r²SCAN+rVV10 run on hydroxylated (001) surface of anatase TiO₂, bearing 4.7 terminal OH groups per square nanometre, reaction O-H* + MoO2Cl2 → O-MoO2Cl* + HCl (first ligand exchange), surface supercell of 1.28 nm² (remark: this method missed its lab check on barriers; a more strongly bound state lies off this path; the path ends above the lowest product, and the step's own rise may be far lower) finished: overall barrier (largest rise from any state to a later one, desorption included) = 0.82 eV